PET-MAD-S 1.6 (machine-learned potential) gives BaCd2S3 (Cmmm, No. 65) an enthalpy of formation of -1.16 eV per atom.

SevenNet-l3i5 (machine-learned potential) predicts that AuGaO3 (C2/c, No. 15) has an enthalpy of formation of -0.81 eV per atom.

PET-OMat-S (machine-learned potential) predicts that GaIn2BN4 (P3m1, No. 156) has an enthalpy of formation of 0.04 eV per atom.

PBE+D3(BJ) gives LiBr (lithium bromide) (Pm-3m, No. 221) an enthalpy of formation of -1.56 eV per atom. Experiment gives LiBr (NaCl type, Fm-3m) a formation enthalpy of -83.9 kcal/mol (298 K).

optB88-vdW gives ZnS (P63mc) (started as P63mc (form 1)) (remark: doubtful: it includes the strain energy of another functional's geometry) an enthalpy of formation of -0.98 eV per atom. Experimentally, ZnS (sphalerite, F-43m) has a formation enthalpy of -202.9 kJ/mol (298 K).

GGA-PBEsol gives CaHfPd10 (P6/mmm, No. 191) an enthalpy of formation of -0.28 eV per atom.

PET-OMat-S (machine-learned potential) gives ZrWSe4 (P4/mmm, No. 123) an enthalpy of formation of -0.39 eV per atom.

GGA-PBEsol predicts that GaBAsSb (Pmm2, No. 25) has an enthalpy of formation of 0.18 eV per atom.

r²SCAN gives K2TaNbO6 (C2, No. 5) an enthalpy of formation of -2.78 eV per atom.

GGA-PBE gives Lu3ScAg4 (Im-3m, No. 229) an enthalpy of formation of -0.31 eV per atom.

TPSS predicts that GeSi3O8 (C2, No. 5) (remark: doubtful: it includes the strain energy of another functional's geometry) has an enthalpy of formation of -2.54 eV per atom.

SevenNet-0 (machine-learned potential) predicts that Mg3ZnSe4 (Cmmm, No. 65) has an enthalpy of formation of -1.01 eV per atom.

GGA-PBEsol predicts that Sr2TiBiO6 (Fm-3m) has an enthalpy of formation of -2.48 eV per atom.

PET-OMat-S+D3(BJ) (machine-learned potential) gives HgSCl (P2_1/m, No. 11) an enthalpy of formation of -0.40 eV per atom.

GGA-PBEsol gives Na2TaNbO6 (C2, No. 5) an enthalpy of formation of -2.61 eV per atom.

GGA-PBE predicts that BiAlO3 (C2/m, No. 12) has an enthalpy of formation of -1.92 eV per atom.